Calculated properties

* Y4CuTe3 (Cmcm, orthorhombic): DFT (r2SCAN) ρ 6.06 g/cm³, decomposition energy ΔE_d (compound minus competing phases) 59 meV atom⁻¹, cohesive energy (E_coh) 4.60 eV atom⁻¹, density of states at the Fermi level 0.48 per eV per atom
* hemimorphite (Zn4Si2O7(OH)2·H2O): r2SCAN+rVV10 ρ 3.52 g/cm³, decomposition energy ΔE_d (compound minus competing phases) 17 meV atom⁻¹, cohesive energy (E_coh) 4.62 eV atom⁻¹; vs measured: density 3.482 g/cm³ (hemimorphite, 298 K, X-ray diffraction)
* Zr2C (P-3m1, trigonal): DFT (PBEsol) ρ 6.37 g/cm³, decomposition energy ΔE_d (compound minus competing phases) 61 meV atom⁻¹, density of states at the Fermi level 0.55 per eV per atom
* Pb7MgSn8Te16 (Cm): HSEsol ρ 7.27 g/cm³, decomposition energy ΔE_d (compound minus competing phases) 12 meV atom⁻¹
* RbLiMoO4 (Cc, monoclinic): DFT (r2SCAN) ρ 3.25 g/cm³, decomposition energy ΔE_d (compound minus competing phases) -13 meV atom⁻¹, cohesive energy (E_coh) 5.07 eV atom⁻¹
* double perovskite LiBa2ReO6: DFT (r2SCAN) ρ 6.99 g/cm³, decomposition energy ΔE_d (compound minus competing phases) -89 meV atom⁻¹, cohesive energy (E_coh) 5.62 eV atom⁻¹
* Li2Mn3O7 (P-1, triclinic): DFT (r2SCAN) ρ 4.12 g/cm³, decomposition energy ΔE_d (compound minus competing phases) 17 meV atom⁻¹, cohesive energy (E_coh) 4.86 eV atom⁻¹
* Zr3TlS (Cmcm, orthorhombic): DFT (r2SCAN) ρ 7.97 g/cm³, decomposition energy ΔE_d (compound minus competing phases) 9 meV atom⁻¹, cohesive energy (E_coh) 5.27 eV atom⁻¹, density of states at the Fermi level 0.66 per eV per atom
* mohite (Cu2SnS3): r2SCAN+rVV10 ρ 4.80 g/cm³, decomposition energy ΔE_d (compound minus competing phases) 21 meV atom⁻¹, cohesive energy (E_coh) 3.92 eV atom⁻¹, density of states at the Fermi level 0.01 per eV per atom; vs measured: density 4.708 g/cm³ (monoclinic, single crystal, X-ray density)
* Ba16MgMn7I48 (P-1): r2SCAN+U+rVV10 ρ 5.02 g/cm³, decomposition energy ΔE_d (compound minus competing phases) 3 meV atom⁻¹
* ABW-type CsFeSiO4: r2SCAN+U ρ 3.83 g/cm³, decomposition energy ΔE_d (compound minus competing phases) -30 meV atom⁻¹
* ErPtP (P-6m2): DFT (r2SCAN) ρ 11.76 g/cm³, decomposition energy ΔE_d (compound minus competing phases) -69 meV atom⁻¹, density of states at the Fermi level 0.34 per eV per atom
* Ca2Os3B5 (C2, monoclinic): DFT (r2SCAN) ρ 8.38 g/cm³, decomposition energy ΔE_d (compound minus competing phases) -101 meV atom⁻¹, cohesive energy (E_coh) 6.39 eV atom⁻¹, density of states at the Fermi level 0.32 per eV per atom
* ScWTc2 (Fm-3m, cubic): DFT (r2SCAN) ρ 11.29 g/cm³, decomposition energy ΔE_d (compound minus competing phases) 4 meV atom⁻¹, cohesive energy (E_coh) 6.37 eV atom⁻¹, density of states at the Fermi level 0.93 per eV per atom
* Ca3Pd6Sn5 (Pmmn): DFT (r2SCAN) ρ 7.65 g/cm³, decomposition energy ΔE_d (compound minus competing phases) 9 meV atom⁻¹, cohesive energy (E_coh) 4.09 eV atom⁻¹, density of states at the Fermi level 0.43 per eV per atom
* Sc3NiSi3 (C2/m): DFT (PBEsol) ρ 4.04 g/cm³, decomposition energy ΔE_d (compound minus competing phases) -2 meV atom⁻¹, density of states at the Fermi level 0.49 per eV per atom